DFT results

[LAK on r2SCAN geometries] amorphous gallium-zinc oxide (2:1 Ga:Zn), Ga atom (bonded to 4 O; 3.09 Å from the defect) at interstitial H (charge +1; as a hydroxyl; nearest metals Ga at 2.3 Å, Zn at 2.5 Å, Zn at 2.5 Å, Ga at 2.9 Å and Ga at 3.1 Å) (remark: such values missed their lab check; a learned potential made the glass): ⁷¹Ga QCC (C_Q) = 18.7 MHz
[HSE06 on r2SCAN geometries] amorphous oxide with a metal composition of In:Ga:Zn = 1:3:2, Ga atom (bonded to 4 O; 3.67 Å from the defect) at an O vacancy holding one H (charge +1; as H on metal; the missing O was bonded to 1 Ga and 3 Zn; nearest metals Zn at 1.9 Å, Zn at 1.9 Å, Ga at 2.4 Å, Zn at 3.0 Å and Ga at 3.4 Å) (remark: such values missed their lab check; a learned potential made the glass): ⁷¹Ga QCC (C_Q) = -21.4 MHz
[HSE06 on r2SCAN geometries] amorphous oxide with a metal composition of In:Ga:Zn = 1:4:1, Ga atom (bonded to 4 O; 2.47 Å from the defect) at an O vacancy (charge +2; the missing O was bonded to 1 In and 2 Ga; nearest metals In at 1.8 Å, Ga at 2.2 Å, Ga at 2.5 Å, In at 3.2 Å and Ga at 3.5 Å) (remark: such values missed their lab check; a learned potential made the glass; includes a lasting rearrangement of the glass): ⁷¹Ga QCC (C_Q) = -15.3 MHz
[LAK on r2SCAN geometries] amorphous In-Ga oxide (In:Ga = 1:5), Ga atom (bonded to 4 O at 1.83 to 1.89 Å), defect-free, quenched sample 6 (remark: such values missed their lab check; a learned potential made the glass): ⁷¹Ga QCC (C_Q) = -16.2 MHz
[HSE06 on r2SCAN geometries] amorphous gallium-zinc oxide (1:1 Ga:Zn), Ga atom (bonded to 4 O; 3.14 Å from the defect) at an O vacancy with one H 2.5 Å away (charge -1; as H on metal; the missing O was bonded to 1 Ga and 2 Zn; the metals nearest to the vacant site are Ga at 1.6 Å, Zn at 1.7 Å, Zn at 2.2 Å, Ga at 2.9 Å and Ga at 3.3 Å) (remark: such values missed their lab check; a learned potential made the glass; metals trap two of the electrons): ⁷¹Ga QCC (C_Q) = 20.3 MHz
[HSE06 on r2SCAN geometries] amorphous oxide with a metal composition of In:Ga:Zn = 2:1:3, Ga atom (neighbours O at 1.85, 1.86 and 1.90 Å; H at 1.57 Å; nearest metal Zn at 3.03 Å; 1.57 Å from the defect) at an O vacancy holding one H (charge +1; as H on metal; the missing O was bonded to 1 Ga and 2 Zn; nearest metals Ga at 1.8 Å, Zn at 1.9 Å, Zn at 2.1 Å, Zn at 2.9 Å and Ga at 3.3 Å) (remark: such values missed their lab check; a learned potential made the glass): ⁷¹Ga QCC (C_Q) = 18.6 MHz, asymmetry η_Q of the quadrupole coupling tensor = 0.81
[LAK on r2SCAN geometries] amorphous Ga-Zn oxide (Ga:Zn = 5:1), Ga atom (bonded to 4 O; 3.57 Å from the defect) at an O vacancy (charge +2; the missing O was bonded to 3 Ga; nearest metals Ga at 1.8 Å, Ga at 1.9 Å, Ga at 2.6 Å, Ga at 3.2 Å and Ga at 3.3 Å) (remark: such values missed their lab check; a learned potential made the glass; includes a lasting rearrangement of the glass): ⁷¹Ga QCC (C_Q) = 18.5 MHz
[LAK on r2SCAN geometries] amorphous gallium-zinc oxide (1:2 Ga:Zn), Ga atom (bonded to 4 O at 1.86 to 1.87 Å), defect-free, quenched sample 3 (remark: such values missed their lab check; a learned potential made the glass; the sign means little, as η is near 1): ⁷¹Ga QCC (C_Q) = -10.4 MHz
[r²SCAN] Ga2O3 in the amorphous phase, Ga atom (bonded to 4 O; 3.76 Å from the defect) at an O vacancy holding two H (charge +2; as one H on metal and a hydroxyl; the missing O was bonded to 3 Ga; nearest metals Ga at 1.7 Å, Ga at 2.1 Å, Ga at 2.9 Å, Ga at 3.3 Å and Ga at 3.4 Å) (remark: such values missed their lab check; a learned potential made the glass): ⁷¹Ga QCC (C_Q) = -26.3 MHz, asymmetry η_Q of the quadrupole coupling tensor = 0.78
[r²SCAN] amorphous oxide with a metal composition of In:Ga:Zn = 1:3:6, Ga atom (bonded to 4 O; to 5 O without the defect; 3.27 Å from the defect) at two interstitial H from a split H2 (charge 0; as one H on metal and a hydroxyl; the metals nearest to either H are Zn at 1.7 Å, Zn at 1.8 Å, Ga at 2.3 Å, Zn at 2.5 Å and In at 2.7 Å) (remark: such values missed their lab check; a learned potential made the glass): ⁷¹Ga QCC (C_Q) = 30.1 MHz, asymmetry η_Q of the quadrupole coupling tensor = 0.87
[LAK on r2SCAN geometries] amorphous indium-gallium oxide (1:1 In:Ga), Ga atom (bonded to 4 O; 3.45 Å from the defect) at interstitial H (charge -1; as a hydroxyl; nearest metals Ga at 2.6 Å, In at 2.6 Å, In at 2.6 Å, Ga at 3.1 Å and In at 3.2 Å) (remark: such values missed their lab check; a learned potential made the glass; it may ionize in a larger cell; metals trap two of the electrons, and in HSE06 such forms are almost never as stable as charge +1; includes a lasting rearrangement of the glass): ⁷¹Ga QCC (C_Q) = -11.8 MHz
[LAK on r2SCAN geometries] amorphous oxide with a metal composition of In:Ga:Zn = 1:1:2, Ga atom (bonded to 4 O; 3.81 Å from the defect) at an O vacancy holding one H (charge -1; as H on metal; the missing O was bonded to 2 Ga and 1 Zn; nearest metals Ga at 1.5 Å, Ga at 1.7 Å, Zn at 2.1 Å, Zn at 3.2 Å and Zn at 3.4 Å) (remark: such values missed their lab check; a learned potential made the glass; metals trap two of the electrons, and in HSE06 such forms are almost never as stable as charge +1): ⁷¹Ga QCC (C_Q) = -8.4 MHz